Formula, Case, Theory, Remark, Result
clean Cu(111), "C atom (in C4CoO4; bonded to O and Co, and to Cu of the surface; one of 6 alike) of reacted Co2(CO)8 (split into 2 × C4CoO4 (on Cu)), θ = 1.14 nm⁻²", r²SCAN on r²SCAN+rVV10 geometries, other products may be lower, "ground-state Bader charge of C 0.84 e; Q_Bader of C (final state, incl. core-hole charge) 0.16 e; screening electrons gained by the adsorbate with the core hole (Bader count, which overstates charge transfer) 0.97"
bare monoclinic HfO2(001), "C atom (in C4F4; bonded to F and 2 C) of reacted hexafluorobutadiene (split into C4F4 (on Hf and O) and 2 × F (on Hf)), coverage 0.95 per nm²", r²SCAN on r²SCAN+rVV10 geometries, "the surface is metastable, as it has a lower form; other products may be lower", ground-state Bader charge of C 0.55 e
a-SiO2 functionalized with OH at 4.1 groups/nm², "C atom (in C3H9OSi; bonded to 3 H and Si) of the adsorbed product of the step O-H* + SiHMe(OEt)2 → O-SiHMe(OEt)* + EtOH, θ = 0.69 nm⁻²", r²SCAN on r²SCAN+rVV10 geometries, "one small patch, and a learned potential made the glass; the surface is metastable, as it has a lower form; the product may have lower forms", "ground-state Bader charge of C -0.71 e; Q_Bader of C (final state, incl. core-hole charge) -1.41 e; screening electrons gained by the adsorbate with the core hole (Bader count, which overstates charge transfer) 0.08"
bare anatase TiO2(101), "C atom (bonded to H, 2 C and Mg; one of 2 alike) of intact adsorbed MgCp2, coverage 0.86 per nm²", r²SCAN on r²SCAN+rVV10 geometries, "partly dissociated, with a bond stretched by over 18%", "ground-state Bader charge of C -0.36 e; Q_Bader of C (final state, incl. core-hole charge) -1.34 e; screening electrons gained by the adsorbate with the core hole (Bader count, which overstates charge transfer) 0.22; initial-state C 1s CLS range over like atoms (max − min) 0.24 eV"
4H-SiC, "titanium-gallium pair (TiSi–GaSi), 4H, Q = -1, Si–C bonds of 1.89–1.90 Å (4 bonds) at one Si site and 1.88–1.89 Å (4 bonds) at the other", r2SCAN, -, Bader atomic charge at a single C site (distance to defect centre: 4.4 Å) -2.76 e; Bader atomic charge at a single Si site (distance to defect centre: 4.6 Å) 2.77 e
bare (0001)-oriented slab of hexagonal La2O3, "C atom (bonded to H and 2 O, and to O of the surface) of intact adsorbed HCOOH, θ = 0.83 nm⁻²", r²SCAN on r²SCAN+rVV10 geometries, "at best metastable, as a reacted form is lower; a bond of the surface opens; a little less sure, as it converged slowly", "Q_Bader of C (final state, incl. core-hole charge) 0.41 e; screening electrons gained by the adsorbate with the core hole (Bader count, which overstates charge transfer) 0.82"
silicon (100) surface in the 2×1 reconstruction with one hydrogen atom bonded to each dimer atom, "C atom (in C6H14O3V; bonded to H, O and 2 C; one of 2 alike) of the adsorbed product of the step Si-H* + VO(OiPr)3 → Si-VO(OiPr)2* + iPrOH, θ = 0.85 nm⁻²", r²SCAN on r²SCAN+rVV10 geometries, the product may have lower forms, "ground-state Bader charge of C 0.55 e; Q_Bader of C (final state, incl. core-hole charge) -0.56 e; screening electrons gained by the adsorbate with the core hole (Bader count, which overstates charge transfer) 0.23"
"Ge(100)-p(2×2) (clean, buckled dimers)", "C atom (in C2H5; bonded to 2 H and C, and to Ge of the surface) of reacted GaEt3 (split into C4H10Ga (on Ge) and C2H5 (on Ge)), θ = 0.78 nm⁻²", r²SCAN on r²SCAN+rVV10 geometries, other products may be lower, "ground-state Bader charge of C -0.34 e; Q_Bader of C (final state, incl. core-hole charge) -1.17 e; screening electrons gained by the adsorbate with the core hole (Bader count, which overstates charge transfer) 0.44"